Computed values

YGeS3 in P21/c, No. 14
functional: DFT-r2SCAN
enthalpy of formation: -1.32 eV/atom

CaAg2Au4Ga in R-3m, No. 166
functional: DFT-r2SCAN
enthalpy of formation: -0.29 eV/atom

ScAl2 in P63/mmc, No. 194
functional: DFT-r2SCAN
enthalpy of formation: -0.53 eV/atom
measured: ScAl2 (Fd-3m): formation enthalpy = -141.6 kJ/mol, or -0.4892 eV/atom (reaction calorimetry)

La7Pt5Ag in Cmcm
functional: DFT-r2SCAN
enthalpy of formation: -1.01 eV/atom